First-principles data

At the r2SCAN meta-GGA level, In2AgNi2Pd3 (R3m, rhombohedral) shows a density of states within about 0.2 eV of the Fermi level of 0.554 states/eV per atom.
According to r2SCAN+D3(BJ), AsSb5 (Cm) (-1.6% biaxial strain in the (001) plane) has a density of states within about 0.2 eV of the Fermi level of 0.058 states/eV per atom, an energy relative to the unstrained cell of 2.386 meV/atom and a mean in-plane stress, positive in tension of -0.778 GPa.
At the DFT (PBEsol) level, RuAc2NaSe6 (Fm-3m, cubic) (remark: not the ground state; doubtful) shows a density of states within about 0.2 eV of the Fermi level of 1.034 states/eV per atom and a spin polarisation near the Fermi level of 13.11 %.
At the r2SCAN-L level, Ta3B2 (P4/mbm, tetragonal) (+1% strain applied along the [100] axis) shows a density of states within about 0.2 eV of the Fermi level of 0.257 states/eV per atom.
According to WC, InRh2Mn (P4/mmm, tetragonal) (+2% (001) biaxial strain, out-of-plane dimension fixed) has a density of states within about 0.2 eV of the Fermi level of 0.746 states/eV per atom, a mean Fermi velocity of 2.409 10⁵ m/s, a spin polarisation near the Fermi level of 64.16 % and a largest spin moment on one atom of 3.737 μB.
At the LDA (VWN) level, VTi2Si3 (Amm2, orthorhombic) shows a density of states within about 0.2 eV of the Fermi level of 0.671 states/eV per atom.
According to r2SCAN meta-GGA, Co3Ge (P63/mmc) has a density of states within about 0.2 eV of the Fermi level of 0.948 states/eV per atom, a spin polarisation near the Fermi level of -55.62 % and a largest spin moment on one atom of 1.543 μB.
At the DFT (PBEsol) level, corundum-type V2O3 (R-3c, rhombohedral) (+3% [11-20] uniaxial strain, lateral dimensions fixed) shows a density of states within about 0.2 eV of the Fermi level of 0.336 states/eV per atom, a spin polarisation near the Fermi level of 41.29 % and a largest spin moment on one atom of 1.032 μB. Measurements on unstrained V2O3 (R-3c) find an ordered moment of 1.2 μB (for V).
At the DFT (PBEsol) level, Mn4ZrHf (F-43m, cubic) (noncoplanar tetrahedral spin state) shows a density of states within about 0.2 eV of the Fermi level of 1.726 states/eV per atom, a largest spin moment on one atom of 0.093 μB and an energy relative to the parallel start of 23.27 meV per Mn atom.
At the HSE06 hybrid DFT level, CoLaAs (I4_1md, tetragonal) (remark: doubtful: a missing or small moment may come from starting with too little spin, or none) shows a density of states within about 0.2 eV of the Fermi level of 0.413 states/eV per atom.
At the r2SCAN meta-GGA level, In3Cs3As2 (R-3m, rhombohedral) shows a density of states within about 0.2 eV of the Fermi level of 1.151 states/eV per atom.
According to SCAN, hexagonal close-packed Y has a density of states within about 0.2 eV of the Fermi level of 1.837 states/eV per atom and a mean Fermi velocity of 2.944 10⁵ m/s.
According to v2-sregTM, Ni2Mo2W (I4mm, tetragonal) has a density of states within about 0.2 eV of the Fermi level of 0.346 states/eV per atom.
According to r2SCAN+D3(BJ), 2H-NbS2 (+1.5% strain applied along the [1-100] axis) has a density of states within about 0.2 eV of the Fermi level of 0.900 states/eV per atom, an energy relative to the unstrained cell of 2.048 meV/atom and a uniaxial stress, positive in tension of 2.414 GPa.
At the DFT (PBEsol) level, Al4Ir5W (P4/mmm, tetragonal) shows a density of states within about 0.2 eV of the Fermi level of 0.292 states/eV per atom.
According to LAK, SbGa2NAs2 (Imm2, orthorhombic) has a density of states within about 0.2 eV of the Fermi level of 0.283 states/eV per atom.
At the DFT (PBEsol) level, ZnNi2Co (P4/mmm, tetragonal) shows a density of states within about 0.2 eV of the Fermi level of 0.878 states/eV per atom, a mean Fermi velocity of 3.008 10⁵ m/s, a spin polarisation near the Fermi level of -57.38 %, a shear modulus (Hill average) of 91.48 GPa, a Young's modulus (Hill average) of 237.4 GPa and an elastic constant C11 of 334.1 GPa.
According to r2SCAN-L, Ga2AlP3 (F222) has a density of states within about 0.2 eV of the Fermi level of 0.323 states/eV per atom.
According to r2SCAN meta-GGA, NiCoCu6 (P-6m2, hexagonal) has a density of states within about 0.2 eV of the Fermi level of 0.474 states/eV per atom and a largest spin moment on one atom of 1.895 μB.
At the DFT-LDA level, a 2D sheet of Nb2S3Te (uniaxial ε = +0.8% along the shortest lattice translation) shows a density of states within about 0.2 eV of the Fermi level of 0.836 states/eV per atom, an energy relative to the unstrained cell of 0.375 meV/atom and a uniaxial stress, positive in tension of 0.408 N/m.
According to HLE17, Ti2MgB6 (P6/mmm, hexagonal) has a density of states within about 0.2 eV of the Fermi level of 0.221 states/eV per atom.
At the DFT (PBEsol) level, B2 RuTa (at 1.5 GPa) shows a density of states within about 0.2 eV of the Fermi level of 1.525 states/eV per atom and a mean Fermi velocity of 3.503 10⁵ m/s.
At the HSE06 hybrid DFT level, CuS (R3m, rhombohedral) shows a density of states within about 0.2 eV of the Fermi level of 0.600 states/eV per atom.
According to vdW-DF3-opt2, RhLaP (I4_1md, tetragonal) has a density of states within about 0.2 eV of the Fermi level of 0.551 states/eV per atom.
At the optB88-vdW level, ZnTi2N (P6_3/mmc, hexagonal) shows a density of states within about 0.2 eV of the Fermi level of 0.581 states/eV per atom.
According to DFT-LDA, Fe2Si (P-3m1) (+1.6% uniaxial strain along [0001], other dimensions held) has a density of states within about 0.2 eV of the Fermi level of 0.656 states/eV per atom, a spin polarisation near the Fermi level of 38.43 %, a largest spin moment on one atom of 2.448 μB, a magnetocrystalline anisotropy (positive for an easy axis) of -0.043 meV/atom, a magnetocrystalline anisotropy per volume (positive for an easy axis) of -0.664 MJ/m³ and an orbital moment of the most magnetic element of 0.016 μB.
According to AM05, BiCuAu2 (P4/mmm, tetragonal) has a density of states within about 0.2 eV of the Fermi level of 0.298 states/eV per atom and a mean Fermi velocity of 8.354 10⁵ m/s.
At the r2SCAN meta-GGA level, FeTa5 (Cmmm, orthorhombic) shows a density of states within about 0.2 eV of the Fermi level of 0.957 states/eV per atom, a spin polarisation near the Fermi level of 6.39 % and a largest spin moment on one atom of 1.691 μB.
According to r2SCAN meta-GGA, Cu2CaSi2 (I4/mmm, tetragonal) has a density of states within about 0.2 eV of the Fermi level of 0.288 states/eV per atom.
At the OFR2 level, Hf3Zn5 (Pmmm) shows a density of states within about 0.2 eV of the Fermi level of 0.616 states/eV per atom.
According to rev-vdW-DF2, Ta6Te3S (Amm2, orthorhombic) (at 6 GPa) has a density of states within about 0.2 eV of the Fermi level of 0.618 states/eV per atom.
According to r2SCAN meta-GGA, ZrCuGe2 (P4/nmm) has a density of states within about 0.2 eV of the Fermi level of 0.393 states/eV per atom.